Computed values

[PBE+D3] gamma-GaSe [R3m], neutral Ga vacancy (site 2 of 2), 28-atom cell, Se-rich (remark: doubtful: it includes the strain energy of another functional's geometry): defect formation energy = 1.6 eV
[HSE06@PBE] CdI2-type HfSe2, 2D slab, 4 layers: electron affinity = 4.7 eV
[GGA-PBE] In2AlGaS6 [R3], neutral Ga-on-In antisite (site 1 of 2), 30-atom cell: mean outward shift of the defect site's first shell of neighbours = -0.102 Å, largest shift of a host atom = 0.131 Å
[HSE06@PBE] ordered Ge0.25Si0.75(11-20) slab [R3m], 11.6 Å film, hydrogen-capped: ionization potential = 4.9 eV
[GGA-PBEsol] orthorhombic PtSi(001) slab, 5.9 Å film: mean distance to the nearest neighbour = 2.406 Å, distance between the film's outermost nuclei = 4.843 Å, shortest distance between two atoms = 2.381 Å
[vdW-DF2] CoNiSi2 [P21] (remark: doubtful: it includes the strain energy of another functional's geometry): energy of formation = -0.1 eV per atom
[PET-MAD-S 1.6+D3(BJ) (machine-learned potential)] ordered Sc0.5Al0.5N(110) slab [P4/mmm], 8.6 Å film: surface energy = 1.6 J/m²
[MACE-MPA-0 (machine-learned potential)] LuSc2N3 [P-3m1]: energy of formation = -1.9 eV per atom